Q: What does ωB97X-D3(BJ) give for gaseous Mo(CO)3(NH3)⁻ (doublet, anion of: amminetricarbonylmolybdenum)?
A: The Hirshfeld charge q(Mo) is -0.09 e, the algebraically smallest Hirshfeld charge of an individual carbon monoxide ligand is -0.32 e, the most positive Hirshfeld fragment charge of any coordinated CO is -0.31 e, the Hirshfeld fragment charge of the coordinated ammonia molecule is 0.05 e, the spin population (Hirshfeld) of the molybdenum atom is 0.68 and the lowest integrated Hirshfeld spin density on a single carbonyl ligand is 0.01.

Task: estimate the ωB97X-D3(BJ) result for gaseous Mo(O)H2⁺ (doublet, cation of: dihydridooxomolybdenum).
Answer: Hirshfeld charge q(Mo) 1.15 e, Hirshfeld charge q(O) -0.13 e, Hirshfeld net atomic charge on each hydrogen -0.01 e, spin population (Hirshfeld) of the molybdenum atom 1.01, spin population (Hirshfeld) of the oxygen atom -0.04 and Hirshfeld ρs per H atom 0.02

Q: What does ωB97X-D3(BJ) give for gaseous MoCp2H2 (name: bis(cyclopentadienyl)dihydridomolybdenum)?
A: The Hirshfeld charge q(Mo) is 0.35 e, the Hirshfeld fragment charge of each Cp is -0.07 e and the Hirshfeld charge on each terminal H atom bonded to the central Mo is -0.11 e.

Q: What does ωB97X-D3(BJ) give for gaseous MoClI⁺ (quartet, cation of: chloroiodomolybdenum)?
A: The Hirshfeld charge q(Mo) is 0.80 e, the Hirshfeld charge q(Cl) is 0.00 e, the Hirshfeld charge q(I) is 0.20 e, the spin population (Hirshfeld) of the molybdenum atom is 2.93, the spin population (Hirshfeld) of the chlorine atom is 0.09 and the spin population (Hirshfeld) of the iodine atom is -0.01.

Q: What does ωB97X-D3(BJ) give for gaseous Mo(PMe3)⁻ (sextet, anion of: (trimethylphosphine)molybdenum)?
A: The Hirshfeld charge q(Mo) is -0.92 e, the Hirshfeld charge on the trimethylphosphine ligand is -0.08 e, the spin population (Hirshfeld) of the molybdenum atom is 4.71 and the Hirshfeld-integrated spin density ρs on the PMe3 group is 0.30.

Q: What does ωB97X-D3(BJ) give for gaseous Mo(CO)⁻ (quartet, anion of: carbonylmolybdenum) (remark: a ground state's spin is unsure)?
A: The Hirshfeld charge q(Mo) is -0.54 e, the Hirshfeld charge of the carbonyl ligand is -0.46 e, the spin population (Hirshfeld) of the molybdenum atom is 2.96 and the spin population (Hirshfeld) of coordinated CO is 0.04.

Q: What does ωB97X-D3(BJ) give for gaseous Mo(MeCp)(CO) (name: carbonyl(methylcyclopentadienyl)molybdenum) (remark: a ground state's spin is unsure)?
A: The Hirshfeld charge q(Mo) is 0.40 e, the Hirshfeld charge on the MeCp ligand is -0.12 e, the Hirshfeld charge of the carbonyl ligand is -0.27 e, the spin population (Hirshfeld) of the molybdenum atom is 0.92, the Hirshfeld spin on the C₅H₄Me ligand is 0.12 and the spin population (Hirshfeld) of coordinated CO is -0.03.

Q: What does ωB97X-D3(BJ) give for gaseous MoCl2(PMe3)2 (name: dichlorobis(trimethylphosphine)molybdenum) (remark: a ground state's spin is unsure)?
A: The Hirshfeld charge q(Mo) is 0.23 e, the Hirshfeld net atomic charge on each chlorine is -0.37 e, the Hirshfeld charge on each trimethylphosphine ligand is 0.25 e, the spin population (Hirshfeld) of the molybdenum atom is 3.44, the Hirshfeld ρs per Cl atom is 0.15 and the Hirshfeld spin population on each trimethylphosphine ligand is 0.13.

Q: What does ωB97X-D3(BJ) give for gaseous MoMe(CO)3⁺ (singlet, cation of: tricarbonyl(methyl)molybdenum)?
A: The Hirshfeld charge q(Mo) is 0.66 e, the net Hirshfeld charge on the Me ligand is 0.10 e, the algebraically smallest Hirshfeld charge of an individual carbon monoxide ligand is 0.05 e and the most positive Hirshfeld fragment charge of any coordinated CO is 0.09 e.

Task: estimate the ωB97X-D3(BJ) result for gaseous Mo(OH)⁺ (quintet, cation of: hydroxomolybdenum).
Answer: Hirshfeld charge q(Mo) 1.11 e, total Hirshfeld charge on the hydroxido ligand -0.11 e, spin population (Hirshfeld) of the molybdenum atom 3.82 and integrated spin density on the OH ligand (Hirshfeld partitioning) 0.18

Task: estimate the ωB97X-D3(BJ) result for gaseous MoOBr4⁺ (doublet, rearranged, cation of: tetrabromooxomolybdenum).
Answer: Hirshfeld charge q(Mo) 0.74 e, Hirshfeld charge q(O) -0.16 e, minimum Hirshfeld atomic charge q(Br) 0.08 e, maximum Br partial atomic charge (Hirshfeld) 0.13 e, spin population (Hirshfeld) of the molybdenum atom 0.01 and spin population (Hirshfeld) of the oxygen atom 0.00

Q: What does ωB97X-D3(BJ) give for gaseous Mo(CO)5(PF3)⁺ (doublet, cation of: pentacarbonyl(trifluorophosphine)molybdenum)?
A: The Hirshfeld charge q(Mo) is 0.27 e, the Hirshfeld charge per carbonyl ligand is 0.11 e, the net charge on the trifluorophosphine ligand from Hirshfeld population analysis is 0.19 e, the spin population (Hirshfeld) of the molybdenum atom is 0.69, the spin population of each coordinated CO from Hirshfeld analysis is 0.06 and the Hirshfeld spin population on the trifluorophosphine ligand is 0.04.

Task: estimate the ωB97X-D3(BJ) result for gaseous Mo(CO)5(N2)⁺ (doublet, cation of: pentacarbonyl(dinitrogen)molybdenum).
Answer: Hirshfeld charge q(Mo) 0.34 e, algebraically smallest Hirshfeld charge of an individual carbon monoxide ligand 0.10 e, most positive Hirshfeld fragment charge of any coordinated CO 0.11 e, Hirshfeld charge on the dinitrogen ligand 0.15 e, spin population (Hirshfeld) of the molybdenum atom 0.70 and lowest integrated Hirshfeld spin density on a single carbonyl ligand 0.04

Task: estimate the ωB97X-D3(BJ) result for gaseous MoO(Me-amd)2⁻ (doublet, anion of: bis(N,N'-dimethylacetamidinato)oxomolybdenum) (remark: the ion is at best metastable).
Answer: Hirshfeld charge q(Mo) 0.61 e, Hirshfeld charge q(O) -0.47 e, least positive Hirshfeld charge on one N,N'-dimethylacetamidinato ligand -0.80 e, most positive Hirshfeld charge on one N,N'-dimethylacetamidinato ligand -0.34 e, spin population (Hirshfeld) of the molybdenum atom 0.08 and spin population (Hirshfeld) of the oxygen atom 0.03

Task: estimate the ωB97X-D3(BJ) result for gaseous MoMeCl5⁻ (doublet, anion of: pentachloro(methyl)molybdenum).
Answer: Hirshfeld charge q(Mo) 0.59 e, net Hirshfeld charge on the Me ligand -0.19 e, minimum Hirshfeld atomic charge q(Cl) -0.36 e, maximum Cl partial atomic charge (Hirshfeld) -0.23 e, spin population (Hirshfeld) of the molybdenum atom 0.87 and CH3 spin population (Hirshfeld) -0.04

Task: estimate the ωB97X-D3(BJ) result for gaseous MoO2Br⁻ (triplet, anion of: bromodioxomolybdenum) (remark: a ground state's spin is unsure).
Answer: Hirshfeld charge q(Mo) 0.47 e, Hirshfeld net atomic charge on each oxygen -0.52 e, Hirshfeld charge q(Br) -0.42 e, spin population (Hirshfeld) of the molybdenum atom 1.79, Hirshfeld ρs per O atom 0.05 and spin population (Hirshfeld) of the bromine atom 0.10